ordered HfS0.6SeTe0.4 (P3m1, No. 156) by rVV10 → ΔEf -1.29 eV per atom
Sc2InGaN4 (R-3m) by DFT-PBEsol → C13 104.0 GPa, C33 388.2 GPa, C44 82.41 GPa, Poisson's ratio from the Hill-averaged bulk and shear moduli 0.292, aggregate compressional wave velocity VP 7.405 km/s, vt (polycrystal) 4.014 km/s
CdRuNiPb (F-43m, No. 216) by DFT-r2SCAN → wavenumber of the lowest-lying optical phonon at the Brillouin zone centre (negative if imaginary) 108.9 cm^-1
Zr6WPt (I4/mmm, No. 139) by vdW-DF-cx → DOS within ~0.2 eV of EF 1.155 states/eV per atom
ordered Ta0.5Nb0.5As0.5P1.5 (Cm, No. 8) by DFT-r2SCAN (remark: without LO-TO splitting) → maximum zone-center phonon frequency (no LO-TO splitting) 392 cm^-1
Pt7Ag (Fm-3m, No. 225) by DFT-PBEsol → wavenumber of the lowest-lying optical phonon at the Brillouin zone centre (negative if imaginary) 90.78 cm^-1, dimensionless electron–phonon coupling λel-ph 0.409, conduction-electron mean free path at 300 K 6.645 nm
wurtzite BP, +1% uniaxial strain parallel to [11-20] by DFT (LDA) → calculated Eg 1.00 eV; vs observed: unstrained BP (F-43m): band gap = 2.0 eV (298 K)
ordered Ga0.5Al0.5As0.5Sb0.5 (Pmc2_1, No. 26) by DFT-HSE06 → calculated Eg 0.86 eV